With rev-vdW-DF2, we obtain for the reaction Ti(N(CH3)2)Cl2* → TiCl2* + N(CH3)2* on Si-terminated C54-TiSi2(111) a length of the breaking Ti-N bond in the transition state of 2.78 angstrom, an imaginary frequency of the transition state (magnitude, rigid slab) of 27 cm^-1, a transition-state net Bader charge of the adsorbate of -0.52 e and a ZPE correction to the forward barrier of -0.02 eV.